First-principles data

[r2SCAN+rVV10] 1T-Sc2CCl2: E above hull = 0.0 meV/atom, atomization energy per atom = 5.63 eV atom⁻¹, density = 3.18 g/cm^3